Formula; Space group; System; Method; Remark; ∫(ρ↑ − ρ↓) dV over the atom's Voronoi cell [electrons]
HfO2; Pca21; N on O's site next to N on O's site, charge +3, spin 1/2, on the O site with 3 Hf at a mean 2.10 Å and the O site with 4 Hf at a mean 2.18 Å, about C1 symmetry, nucleus: Hf with 5 O at 1.96 to 2.16 Å and 2 N at 2.24 to 2.40 Å, 2.4 Å from the atom with the most spin; DD-PBE0 on HSE06 geometries; the electron may be partly the host's own; 0.051
4H-SiC; P63mc, hexagonal; Sc(Si)–P(Si) complex, 4H polytype, charge +1, spin 1/2, on the quasi-cubic site of Si and the quasi-cubic site of Si, about C1 symmetry, nucleus: Si with 4 C at 1.87 to 1.88 Å, 1.87 Å from the atom with the most spin; r²SCAN on HSE06 geometries; -; -0.001